{"formula": "Ta2C", "sg": "P-3m1", "case": "Cd migration by the vacancy mechanism, on Ta's site, paired with a vacancy of Ta", "xc": "DFT-r2SCAN", "μ(Cd) at the transition state [μ_B]": 0, "relaxation volume ΔV_rel at the transition state [Å^3]": 0.5, "shortest Cd–C separation in the transition-state geometry [Å]": 2.41, "shortest Cd–Ta separation in the transition-state geometry [Å]": 2.83}
{"formula": "beta-gallium(III) oxide", "sg": "C2/m", "case": "interstitial P, charge +5, no free-carrier scattering, 1e20 defects/cm³", "xc": "r2SCAN + T-matrix and Boltzmann transport", "remark": "this method missed its lab check on dopants that give free carriers; the defect's scattering is probably a little low; the longest shear waves are probably too slow; rough, as a distortion around the defect is nearly unstable", "mean phonon-defect scattering rate τ⁻¹ at a frequency of 1 THz [ns⁻¹]": 250}
{"formula": "amorphous phase of In-Ga-Zn-O with 2:1:2 cation stoichiometry", "case": "In atom (bonded to 5 O at 2.09 to 2.25 Å), defect-free, quenched sample 6", "xc": "HSE06 on r2SCAN geometries", "remark": "such values missed their lab check, which had only other elements; a learned potential made the glass", "¹¹⁵In quadrupolar coupling constant C_Q [MHz]": 168}
{"formula": "AlTi2C", "sg": "P6_3/mmc", "case": "substitutional Re impurity at the Ti site", "xc": "DFT-r2SCAN", "remark": "not checked against measurements", "Re impurity formation energy, referenced to bulk Re and bulk Ti [eV]": 0.89}